Computed values

At the TM level, the (100) face of tetragonal Ge₃NiSr in I4mm, tetragonal (8.7 Å film) shows a vacuum work function of 3.8 eV. According to hybrid DFT (HSE06), the (100) face of tetragonal GaMgPd₂Sr in I4̄m2, tetragonal (6.3 Å film) has a vacuum work function of 3.6 eV. At the hybrid DFT (HSE06) level, the (110) face of orthorhombic GeLa₄P₂ in Cmcm, orthorhombic (8.1 Å film) shows a vacuum work function of 2.3 eV. According to hybrid DFT (HSE06), the (101̄0) face of hexagonal AuBi in P6₃/mmc, hexagonal (11.9 Å film) has a vacuum work function of 4.0 eV. According to DFT (r2SCAN), the (112̄0) face of hexagonal CrMoN₄Ta₂ in P6̄m2, hexagonal (5.7 Å film) has a vacuum work function of 3.9 eV. At the DFT (r2SCAN) level, Bi substituting for Te (site 1 of 4) in a sheet of SnGeSb4Te8 (1 in 16) shows a vacuum work function of 4.9 eV. At the DFT-PBEsol level, the (112̄0) face of hexagonal Sc₃Zr in P6̄m2, hexagonal (6.5 Å film) shows a vacuum work function of 3.1 eV. At the HISS level, the (001) face of tetragonal Au₄La in I4/mmm, tetragonal (4.8 Å film) (remark: doubtful) shows a vacuum work function of 4.0 eV. At the SCAN+rVV10 level, the (100) surface of HfTaSi in P4/nmm (5.7 Å film) shows a vacuum work function of 4.2 eV. At the DFT (r2SCAN) level, the (100) face of tetragonal Sc₅SiTe₄ in I4/m, tetragonal (13.6 Å film) shows a vacuum work function of 3.2 eV. At the BLYP level, the (0001) face of rhombohedral MoPd₂ in R3̄m, rhombohedral (6.7 Å film) shows a vacuum work function of 3.9 eV. At the DFT-PBEsol level, the (010) face of monoclinic As₂NNi₂Sr₂ in C2/m, monoclinic (4.0 Å film) shows a vacuum work function of 2.7 eV. At the HISS level, the (100) surface of W5Mo4 in C2/m (18.9 Å film) shows a vacuum work function of 3.9 eV. At the hybrid DFT (HSE06) level, the (101) face of tetragonal Ir₃Si in I4/mcm, tetragonal (4.4 Å film) shows a vacuum work function of 5.1 eV. According to DFT (r2SCAN), the (110) face of B2 AlPt in Pm3̄m, cubic (6.5 Å film) has a vacuum work function of 4.9 eV. According to HISS, a (110) slab of Cu₂HfIn (about 9 Å thick, with Au for the outermost Cu) has a vacuum work function of 4.9 eV. At the hybrid DFT (HSE06) level, the (010) face of orthorhombic Co₂LaY in Amm2, orthorhombic (10.0 Å film) shows a vacuum work function of 3.0 eV. At the DFT-PBEsol level, a (001) slab of AlAu₃Ga₂ (about 10 Å thick ({001} on the underlying tetragonal axes)) shows a vacuum work function of 4.2 eV. According to r2SCAN+SOC, the (100) face of monoclinic CuRhSe₄ in P2/m, monoclinic (19.2 Å film) has a vacuum work function of 5.9 eV. According to HISS, the (010) face of orthorhombic In₃Ir₂TiZr₂ in Amm2, orthorhombic (12.9 Å film) has a vacuum work function of 4.0 eV. According to DFT (r2SCAN), the (110) surface of PtNi5 in P4/mmm (5.5 Å film) has a vacuum work function of 5.1 eV. At the HSE03 level, the (001) face of monoclinic C₂CrSc₂ in C2/m, monoclinic (22.0 Å film) shows a vacuum work function of 3.2 eV. According to MS0, the (100) face of tetragonal Au₈Sb in I4/mmm, tetragonal (8.9 Å film) has a vacuum work function of 5.0 eV. According to hybrid DFT (HSE06), the (010) face of monoclinic tantalum diarsenide (TaAs₂) in C2/m, monoclinic (5.1 Å film) has a vacuum work function of 4.6 eV.